Simulation summary

Formula & Space group & System & experiment & Functional & Result \\
\hline
Sc3TaRu4 & Im-3m, #229 & (110) slab & - & r2SCAN & surface energy per unit area 2.34 J/m2 \\
DyTiSbO6 & P312, #149 & - & - & r2SCAN+rVV10 & E_form -2.91 eV atom⁻¹ \\
InAl3Te4 & P63mc & - & - & HSEsol & net magnetization 0.00 μB per atom \\
KLi2As & Pmmn, #59 & - & - & r2SCAN & E_form -0.72 eV atom⁻¹ \\
Pt2TlSb3 & Pm, #6 & - & - & r2SCAN & bandwidth of hyperbolic dispersion 0.00 eV; chroma 2; CIE L* 79.9; color coordinate a* -1; b* 1; smallest eigenvalue of the plasma frequency tensor 3.76 eV \\
In3AsS6 & P-1, #2 & - & - & HSE06 with spin-orbit coupling where it matters, over all directions & electron effective mass m* 0.39 m_e \\
YCr(BO3)2 & R-3 & - & - & r2SCAN+U & lowest optical phonon frequency 144 1/cm \\
GdPd5Al2 & I4/mmm, #139 & - & - & r2SCAN & mass density 9.74 g/cm3; energy relative to competing phases -46 meV per atom; cohesive energy 4.90 eV atom⁻¹; DOS(EF) 0.25 per eV per atom \\
GaGe2Sb & I-42d, #122 & - & - & Boltzmann equation in r2SCAN+rVV10 & proportion of κL due to wave-like phonon tunnelling at room temperature (Boltzmann equation, r2SCAN) 0.87 %; r2SCAN BTE mode-averaged phonon linewidth normalized by frequency at room temperature 0.56 % \\
MgBeSe2 & Pna21, #33 & carriers: electrons & - & PBEsol, with the gap widened to HSE06's & electronic part of the relative permittivity after widening the bandgap to that of HSE06 4.8; static permittivity εs (HSE06-corrected band gap) 7.5 \\
dolomite CaMg(CO3)2 & - & - & formation enthalpy -2326.3 kJ/mol (dolomite, 298 K) & r2SCAN+rVV10 & E_form -2.38 eV atom⁻¹ \\
Ba2HoNbO6 & Fm-3m & - & - & r2SCAN & E_form -3.42 eV atom⁻¹ \\
PbHg2O4 & C2/m & - & - & r2SCAN & κL along a at room temperature (BTE, r2SCAN) 10.39 W m-1 K-1; lattice thermal conductivity along the b axis at room temperature (BTE, r2SCAN) 5.74 W m-1 K-1; c-axis lattice thermal conductivity at room temperature from the Boltzmann transport equation with r2SCAN 4.70 W m-1 K-1; r2SCAN BTE mean free path Λ50 at 50% thermal conductivity accumulation at room temperature 35.4 nm; κL (avg., isotopically pure, 300 K, r2SCAN-BTE) 6.59 W m-1 K-1; four-phonon scattering rate of heat-carrying phonons normalized to their total rate at room temperature (Boltzmann equation, r2SCAN functional) 9.9 % \\
Y2MoO6 & C2/c, #15 & - & - & an independent-particle absorption spectrum (r2SCAN, shifted to HSE06's gap) & theoretical absorption onset relative to the band gap 0.58 eV; birefringence at a wavelength of 589 nm 0.107; index of refraction n for 589 nm light 2.16 \\
La2PtO4 & Cmce, #64 & gap: HSE06, wavelength: 193, thickness: 500 & - & r2SCAN with independent particles and HSE06's gap & variation of the optical absorption onset with polarisation 0.50 eV; linear absorption coefficient at a wavelength of 193 nm 55.31 per μm; maximum theoretical power conversion efficiency (PCE) of a solar absorber layer 500 nm thick 7.3 %; high-frequency dielectric constant ε∞ in the independent-particle approximation 5.77 \\
MgV2O6 & P-1, #2 & (110) slab & - & r2SCAN & valence band maximum below the vacuum level 8.62 eV \\
Ga2SbP & I-42d, #122 & pair: P Sb & - & PET-MAD scaled to r2SCAN+rVV10, in a cluster expansion on structures that the potential relaxed and DFT didn't & order–disorder Tc (MLIP cluster expansion, rescaled to DFT) 600 K; temperature of complete disorder from a cluster expansion fitted to a machine-learned potential and scaled to DFT 620 K; antisite defect fraction xAS(1000 K) from a DFT-scaled MLFF cluster expansion 49.8 %; energy of ordering from an MLFF-trained cluster expansion scaled to density functional theory 19 meV per atom \\
RbTlCl4 & I41/a, #88 & - & - & HSE06 & theoretical bandgap 3.78 eV \\
CdAlSbTe & Pmm2, #25 & - & - & r2SCAN & cell volume per atom 32.2 A^3/atom \\
Nb6Si5 & Ibam, #72 & (141) slab & - & r2SCAN & surface energy per unit area 2.20 J/m2 \\
SnAs2S6 & R3 & - & - & HSE06 with spin-orbit coupling where it matters, at 300 K & hole density-of-states effective mass (HSE06) 3.29 m_e \\
Mg4Al3 & P6/mmm, #191 & - & - & r2SCAN+rVV10 & E_form 0.03 eV atom⁻¹ \\
Ag2In2Te3Se & C2, #5 & temperature: 300 & - & PBEsol & relative contribution of four-phonon processes to the scattering of heat-carrying modes at room temperature, from the Boltzmann transport equation with the PBEsol functional 26.2 %; phonon mean free path at 50% cumulative lattice thermal conductivity at room temperature (BTE, PBEsol) 117.9 nm \\
Ag2SnTeS2 & Cmc21, #36 & - & - & HSE06+D3 & theoretical direct band gap 1.23 eV; mass density 5.59 g/cm3; energy relative to competing phases 104 meV per atom \\